First-principles data

| Formula | Symmetry | Case | Method | Remark | Result |
|---|---|---|---|---|---|
| the reaction AlF2I* → AlF2* + I* on Al/Ir-terminated IrAl(110) | - | - | harmonic transition-state theory on r2SCAN+rVV10//rev-vdW-DF2 | the same calculation in rev-vdW-DF2 missed its lab check on barriers; DFT didn't follow the whole path | log10 of the backward rate constant in site⁻¹ s⁻¹ at 300 °C and unit coverages 8.3; log10 of the reactive sticking coefficient at 300 °C 0.0 |
| hydrolysis of the Si–Sn bond in the SiGeSn cluster model Si(OH)3-SnH3 by H2O in aqueous solution | - | associative reaction in pure water with 3 more waters included explicitly | ωB97M-V/C-PCM//B3LYP-D4 | this method missed its lab check; the change with temperature is unreliable | log₁₀(k_TST/s⁻¹) per bond (pure H₂O, 80 °C) 2.5; log₁₀(k_TST/s⁻¹) per bond (pure H₂O, 160 °C) 2.7 |
| wurtzite AlN co-doped with Sr (12.5% of cation sites) and Si (12.5% of cation sites) | - | cell and ions relaxed to zero stress, single Al36Sr6Si6N48 SQS cell | LDA | not checked against measurements | lattice constant a 3.168 Å; unit-cell parameter c 5.072 Å |
| cubic boron phosphide | - | Na at an interstitial site, +1 charge state, 1 × 10²⁰ defects per cm³, at 300 K within the relaxation time approximation, excluding scattering by free carriers | r2SCAN + T-matrix and Boltzmann transport | this method missed its lab check on dopants that give free carriers | ν at 50% cumulative κ_L 3.9 THz; cutoff phonon mean free path for 50% accumulation of κ_lat 840 nm |
| wurtzite AlN with C replacing N at the 180° domain wall on (10-10) | - | IDB* in the zigzag orientation, +2% equibiaxial strain transverse to the polarization, -1 charge state, 93 Å² of boundary per defect, propagation restricted to a planar wall | r2SCAN on r2SCAN+rVV10 geometries | not checked against measurements | domain-wall propagation barrier in the absence of the defect, at equal wall area 2.541 eV |
| Yb-doped layered hexagonal GaN (4.17% of cation sites, layers held flat) | - | cell and ions relaxed to zero stress, single Ga46Yb2N48 SQS cell | r2SCAN | not checked against measurements | lattice constant a 3.330 Å; unit-cell parameter c 4.741 Å |
| gas-phase dissociative electron attachment e⁻ + AsCl2(OEt) → AsCl(OEt)⁻ + Cl | - | - | ωB97M-V//ωB97X-D3(BJ) | not checked against measurements | thermochemical threshold at 0 K 2.04 eV |
| CN on Co(0001) | - | surface cell area 0.85 nm² | rev-vdW-DF2 | not checked against measurements | adlayer formation energy per adsorbate at 1.2 nm⁻², from CH4(g), NH3(g) and H2(g) 1.88 eV; adlayer formation energy per adsorbate at 2.4 nm⁻², from CH4(g), NH3(g) and H2(g) 1.89 eV; adlayer formation energy per adsorbate at 3.5 nm⁻², from CH4(g), NH3(g) and H2(g) 1.90 eV; adlayer formation energy per adsorbate at 4.7 nm⁻², from CH4(g), NH3(g) and H2(g) 1.95 eV; adlayer formation energy per adsorbate at 8.2 nm⁻², from CH4(g), NH3(g) and H2(g) 2.36 eV; adlayer formation energy per adsorbate at 9.4 nm⁻², from CH4(g), NH3(g) and H2(g) 2.54 eV |
| interstitial oxygen in low-density amorphous InGaZnO4 (4.75 g/cm³) | - | at a site where it rests at charge 0 as a peroxide ion, with O bonded to Ga at 1.94 Å, Zn at 2.21 Å, and O bonded to Ga at 2.05 Å, In at 2.21 Å, Fermi level at the conduction band minimum, against ½O2 | HISS | a learned potential made the glass; not checked against measurements, and a related check on crystals missed; one site in one model | E_form, charge state 0 0.74 eV |
| SrPtSi | P2_13, #198 | r2SCAN-optimized geometry | LAK | - | average Fermi velocity 6.31 ×10⁵ m/s |
| bare Cu(111) | - | isopropoxodimethylaluminium adsorbed, 0.88 nm² cell, gas at 10 Pa | transition-state theory on optB88-vdW//r2SCAN+rVV10 | not checked against measurements | log10(θ) at adsorption-desorption equilibrium for the intact molecule, 250 °C, reactions ignored -2.1 |
| gas-phase reaction HfCl(OH)3 → HfCl(OH)2 + OH | - | - | a collision-limit estimate on CCSD(T)//PBE0-D3(BJ) | not checked against measurements | log₁₀ of the upper-bound high-pressure-limit rate coefficient in s⁻¹ at 200 °C -42.9; log₁₀ of the upper-bound high-pressure-limit rate coefficient in s⁻¹ at 300 °C -32.5; log₁₀ of the upper-bound high-pressure-limit rate coefficient in s⁻¹ at 400 °C -25.1 |
| gaseous AlH(CH3)Cl | - | - | PBE0-D3(BJ) | - | molecular dipole moment 1.88 D; HOMO energy level -8.23 eV; calculated energy gap between the HOMO and LUMO 7.02 eV; zero-point energy 114.1 kJ/mol; standard absolute entropy, 298 K 312 J/(mol K) |
| β-Si3N4(0001) with 6.0 OH and 6.0 NH per nm², carrying the product of Ru(dmbd)(CO)3 → Ru(dmbd)(CO)2* + CO | - | reaction Ru(dmbd)(CO)2* + H2 → Ru(dmbd)(CO)(H2)* + CO, 1.50 nm² supercell | ωB97M-V//r2SCAN+rVV10 | not checked against measurements; the adsorbed and transition states count from slightly different forms of the surface; the reference surface relaxed to a lower form; the slab has a lower form | activation barrier from the adsorbed state 1.45 eV |
| GaEt3 adsorbed on chlorinated monoclinic HfO2(-111), with 2.3 terminal Cl and 6.9 bridging Cl per nm² | - | molecular adsorption, coverage 0.76 nm⁻² | r2SCAN+rVV10 | - | shortest bond length between an Ga atom of the adsorbate and an Cl atom of the surface 2.84 Å; largest change in Ga-C bond length on adsorption 0.013 Å |
| single Al atom on freestanding pristine monolayer 1T-TiS2 | - | adatom at its binding site | r2SCAN+rVV10 | this method missed its lab check | atom-to-midplane distance of the sheet 2.53 Å |
| the aqueous cleavage of the B-O bond of B(OH)2-OB(OH)2 (a cluster model of B2O3) by H3PO4 | - | 3 further explicit waters, etchant at 1 mol/L, associative path | ωB97M-V/SMD//B3LYP-D4 | this method missed its lab check | relative Gibbs energy of the pre-reactive complex (25 °C, separated reactants as zero) 24.8 kJ/mol; activation free energy from the separated reactants to the first transition state (B–O bond formation) at 25 °C 42.3 kJ/mol; relative free energy ΔG of the adduct IM1 at 25 °C (separated reactants taken as zero) 40.5 kJ/mol; relative Gibbs energy of the adduct INT2 (25 °C, separated reactants as zero) 45.1 kJ/mol; G(TS3, B-O breaking) − ΣG(isolated reactants) at 25 °C 45.7 kJ/mol; product-complex free energy at 25 °C, referenced to the free reactants 16.2 kJ/mol |
| gaseous chlorotrimethylsilane (SiMe3Cl) | - | C atom (bonded to 3 H and Si; one of 3 alike), isolated-molecule calculation | r2SCAN ΔSCF on r2SCAN+rVV10 geometries | - | E_B(C 1s) (E_vac = 0, calibrated to one experimental line) 290.15 eV; C 1s XPS peak shift in binding energy, referenced to C with 4 bonded H neighbours in CH4 vapour -0.69 eV; C 1s CLS in the initial-state approximation, relative to C bonded to 4 H in an isolated CH4 molecule 0.16 eV; final-state contribution to the C 1s core-level shift relative to C bonded to 4 H in gas-phase CH4 -0.85 eV |
| NH2 adsorbed on Ru(0001) | - | - | r2SCAN+rVV10//rev-vdW-DF2 | the same calculation in rev-vdW-DF2 missed its lab check | formation energy ΔE_f with respect to gaseous NH3 and H2 -0.81 eV |
| Ru at the Σ9 symmetric tilt boundary with GB plane (221) and tilt axis [1-10] in bcc Mo | - | area per solute atom of 0.89 nm² | PBEsol | only its sign in r2SCAN was checked against measurements | solute-induced change in the work of separation per solute atom in the Rice-Wang model, lowest-energy site on either fracture surface (negative = embrittling) 0.54 eV |
| Si2N2O/Si(001) | - | Si dangling bond (backed by three Si, a centre of the Pb family) near the interface, 0.8 Å into the Si from interface 1, total charge 0, reaction: Si-H + HF → Si-F + H2 | r2SCAN+rVV10 | one path at one site in one model; an end point may not be fully relaxed; not checked against measurements | relative energy of the initial configuration (zero: neutral passivated defect alone + gaseous HF) 0.40 eV; energy of the transition state with respect to a lone neutral passivated site and a free HF molecule 0.74 eV; product-state energy referenced to the isolated neutral passivated defect and gaseous HF -0.50 eV; asymptotic reaction energy (separated reactants to separated products) -1.00 eV |
| β-Ga2O3 | C2/m | Cu on Ga's site, in its lowest form at each charge | DD-r2SCAN | not checked against measurements | (1+/0) charge transition level above the VBM 0.95 eV; pressure derivative of the (+1/0) level position above the valence-band maximum -12 meV/GPa; d[E_C − ε(+1/0)]/dP 57 meV/GPa |
| single gas-phase pair of neutral Be and Ar atoms | - | Φ = V/V_C, with V_C the bare-nucleus Coulomb repulsion, lowest electronic state found | scalar-relativistic r2SCAN | not checked against measurements | screening function of the repulsive pair potential at 2.2 Å 0.00176; screening function of the repulsive pair potential at 2.4 Å 0.00125; screening function of the repulsive pair potential at 2.6 Å 0.000864; screening function of the repulsive pair potential at 2.8 Å 0.000569; screening function of the repulsive pair potential at 3 Å 0.000356; screening function of the repulsive pair potential at 3.25 Å 0.000183 |
| gaseous RuH(CO)3⁺ | - | singlet, cation of: tricarbonylhydridoruthenium | ωB97X-D3(BJ) | - | maximum C-Ru-H angle 86 ° |
| Heusler Rh2CuSn | Fm-3m, #225 | monocrystalline with (110) top facet, current flow in the plane of that facet and normal to [1-10], zero surface specularity | r2SCAN + a Boltzmann size-effect model | not checked against measurements; its bulk resistivity comes from a calculation that missed its lab check | thin-film resistivity at 295 K and 5 nm thickness 14.5 uOhm cm; thin-film resistivity at 295 K and 10 nm thickness 10.5 uOhm cm; thin-film resistivity at 295 K and 20 nm thickness 8.02 uOhm cm |
| hafnium silicate | I4_1/amd, #141 | substitutional Sb on the Hf site, charge -1, atom: Sb with 8 O at 2.24 to 2.42 Å, part of the defect | HSE06 ΔSCF on r2SCAN geometries | such values missed their lab check, which had only other elements | Sb 3d binding energy minus that of antimony substituting for hafnium in charge state +1 -2.88 eV |
| clean Si(111)-2×2 with adatoms | - | band of the Si-Cl stretch of Cl bonded to Si (2 modes per cell) at the reacting site after the step SiH2Cl2(g) → SiH2Cl* + Cl* (at an adatom and the nearest rest atom (bare Si and bare Si)), 1.5 nm² cell | r2SCAN+rVV10 | the product may have lower forms | d_avg of the bonds involved in the stretching mode 2.071 Å; bond-projected interatomic force constant in Cartesian coordinates 13.7 eV/Å²; contribution of the assigned motion to the band 78 % |
| CoSi2(111) (bare, Si-Co-Si termination) | - | O atom (in CHO; bonded to C, and to Si of the surface) of reacted HCOOH (split into OH (on Si) and CHO (on Co and Si)), coverage = 0.91/nm2 | r2SCAN+rVV10 | other products may be lower | bond length d(O-C) 1.31 Å; bond length between adsorbate O and surface Si 1.77 Å; height z (z = 0 at the top heavy atom of the adsorbate-free surface) 1.6 Å |
| an extra Re atom in amorphous Ti42C17N41 | - | relaxed from the largest voids, mean over sites | r2SCAN | a learned potential made the glass | net Bader charge on Re in the relaxed resting position 0.68 e; Bader volume of Re at rest 17.1 Å^3; magnetic moment of Re at rest 0.0 μ_B; equilibrium distance between Re and the closest atom 2.05 Å |
| solid Ga(C4H10NO)(Me)2 (C4H10NO has SMILES CNCCC[O-]) | - | molecular crystal, P21, Z = 2 (primitive cell) | rev-vdW-DF2 | this method missed its lab check on differences between like compounds; this functional's sublimation energies depend on the pseudopotentials | static-lattice sublimation energy 118.0 kJ/mol; ΔH_subl at T = 298 K 112.9 kJ/mol; intermolecular cohesive energy (molecules fixed in their crystal conformation) 128.8 kJ/mol; conformational energy change from the in-crystal to the relaxed gas-phase geometry -10.7 kJ/mol |
| amorphous gallium zinc oxide with an atomic Ga:Zn ratio of 1:2 | - | Ga atom (with a share of the trapped electrons; neighbours O at 1.89, 1.89 and 1.98 Å; nearest metal Zn at 2.38 Å; 2.68 Å from the defect) at interstitial H (charge -1; as a hydroxyl; nearest metals Ga at 2.3 Å, Zn at 2.4 Å, Ga at 2.7 Å, Ga at 2.8 Å and Zn at 2.9 Å) | r2SCAN | such values missed their lab check; a learned potential made the glass; metals trap two of the electrons, and in HSE06 such forms are almost never as stable as charge +1 | ⁷¹Ga QCC (C_Q) -20.3 MHz; electric-field-gradient (EFG) asymmetry η 0.77 |
| Sr-doped, O-deficient tetragonal Hf0.5Zr0.5O2 (P42/nmc) with Sr on 6.25% of cation sites and compensating vacancies on 3.12% of O sites | - | on a (001) polar-phase template at 0% epitaxial strain, in its own energetically favored orientation, one Hf15Zr15Sr2O62 quasirandom configuration | r2SCAN+rVV10 | the tetragonal cell is distorted, and is tetragonal only on average | Born effective charge Z* of Sr (average) 2.60 e; Born effective charge Z* of Hf (average) 5.21 e; Born effective charge Z* of Zr (average) 5.31 e; Born effective charge Z* of O (average) -2.63 e |